According to r2SCAN+rVV10//rev-vdW-DF2, the surface reaction NH_ads + O_ads → OH_ads + N_ads on Ru(10-11) (remark: not checked against measurements) has a reaction energy (each species adsorbed separately) of 0.51 eV.